When RbLuSe2 (0001) on rhombohedral Al2O3 (0001) is calculated with r²SCAN+rVV10 with HSE06 band edges, the valence-band offset (RbLuSe2 minus Al2O3) is 4.64 eV and the conduction-band offset (RbLuSe2 minus Al2O3) is -0.905 eV.
We ran r²SCAN+rVV10 on the Ti2N (111)–Ce (111) interface and found that its W_sep is 2.59 J/m², its effective work of adhesion min(W_sep, 2γ_metal) is 2.59 J/m², its wetting angle is 36.4 deg and its interfacial separation is 2.45 Å.
When F-43m AlAs(110) on P63mc GaN(11-20) is calculated with r²SCAN+rVV10, the W_sep is 1.43 J/m², the shortest distance across the interface is 1.84 Å and the interfacial dipole shift is 0.106 eV.
When Sc2OSe2 (C2/m) is calculated with DD-RSH-CAM with spin-orbit coupling, the theoretical band gap E_g is 2.29 eV.
We ran r²SCAN+rVV10 on Fm-3m TiN(100) on F-43m BN(100), fit 2 and found that its shortest distance across the interface is 1.92 Å and its interfacial dipole shift is -4.24 eV.
When bcc W (100)/Cu2HgSiS4 (110) is calculated with r²SCAN+rVV10, the shortest distance across the interface is 2.34 Å and the interfacial dipole shift is -0.0582 eV.
When Ga2AsP (100) [zincblende (110)] on Sb2S3 (101), fit 3 is calculated with r²SCAN+rVV10 with HSE06 band edges, the valence-band offset (Ga2AsP minus Sb2S3) is 1.52 eV and the conduction-band offset (Ga2AsP minus Sb2S3) is 1.49 eV.
We ran r²SCAN+rVV10 with HSE06 band edges on the LaOCl/BiClTe vdW heterojunction (remark: this method failed a lab check: barrier for holes) and found that its valence-band offset (BiClTe minus LaOCl) is 2.11 eV.
When Zr (10-11)/SnF3 (100) is calculated with r²SCAN+rVV10 (remark: this method failed a lab check: work of separation), the W_sep is 3.42 J/m².
We ran r²SCAN+rVV10 on RuGe (100)/CaH2 (100) and found that its W_sep is 2.10 J/m², its shortest distance across the interface is 1.64 Å and its interfacial dipole shift is 0.999 eV.
We ran HSE06 with r²SCAN's spin-orbit shift on CH on GeSe and found that its theoretical bandgap of GeSe is 1.82 eV and its theoretical bandgap of CH is 4.32 eV.
We ran r2SCAN on V on amorphous Al2O3 (remark: a learned potential made the glass; this method failed a lab check: effective work function on HfO₂) and found that its effective work function is 3.80 eV.
We ran r2SCAN on amorphous SiO2/HfO2 with a mixed-oxide dipole layer (75% Ge, 25% Zr) (remark: a learned potential made the glass) and found that its thickness increment Δt is 2.74 Å and its energy difference ΔE per cation relative to the parent oxide crystal is 0.400 eV.
When amorphous Nd0.5Zn0.5O0.91N0.23 on GaN is calculated with r²SCAN with hybrid band edges (remark: a learned potential made the glass; 4f levels left out), the valence band discontinuity (hole barrier) is -0.506 eV.
We ran r²SCAN+rVV10 with HSE06 band edges on InSe (0001) (P63/mmc) on CuInSe2 (101) and found that its valence-band offset (InSe minus CuInSe2) is -0.0312 eV and its conduction-band offset (InSe minus CuInSe2) is 0.349 eV.
We ran r²SCAN+rVV10 on tetragonal MoO2 (101)/CrB (021) and found that its W_sep is 4.15 J/m² and its shortest distance across the interface is 1.90 Å.
We ran r²SCAN+rVV10 with HSE06 band edges on the ZrSeS/Bi2Te3 vdW heterojunction (remark: this method failed a lab check: barrier for holes) and found that its valence-band offset (Bi2Te3 minus ZrSeS) is 0.530 eV.
When P63/mmc Ru(10-10) on R-3m RbHoS2(10-14), fit 2 is calculated with r²SCAN+rVV10 (remark: this method failed a lab check: work of separation), the W_sep is 1.90 J/m².
We ran HSE06+SOC on the interface of Ga0.9375Al0.0625N with Al0.75In0.25N, pseudomorphic on GaN(10−10) and found that its theoretical bandgap of Ga0.9375Al0.0625N is 3.32 eV.
We ran r²SCAN+rVV10 with HSE06 band edges on TiSi2 (021) (Cmcm)/LaBr3 (10-10) (remark: this method failed a lab check: a barrier's change between two metals on one substrate) and found that its Schottky barrier Φ_n is 1.46 eV and its Schottky barrier Φ_p is 2.95 eV.
When P-6m2 WN(10-10) on I41/amd MoB(001), fit 2 is calculated with r²SCAN+rVV10, the W_sep is 2.34 J/m², the shortest distance across the interface is 1.49 Å and the contact potential difference (CPD) is 0.409 eV.
When the (100) EuRuSi2 surface (#11) is calculated with r2SCAN, the WF is 2.74 eV.
When the interface of GaAs with In0.5Al0.5As0.3125P0.6875, pseudomorphic on In0.5Al0.5As0.3125P0.6875(110) is calculated with HSE06+SOC, the conduction-band offset (In0.5Al0.5As0.3125P0.6875 minus GaAs) is 0.438 eV, the valence-band offset (GaAs minus In0.5Al0.5As0.3125P0.6875) is 0.604 eV, the theoretical bandgap of GaAs is 1.03 eV and the theoretical bandgap of In0.5Al0.5As0.3125P0.6875 is 2.07 eV.
We ran r2SCAN on Ti2Ni2Si3 (#63) and found that its net magnetization is 0.00 μ_B/atom.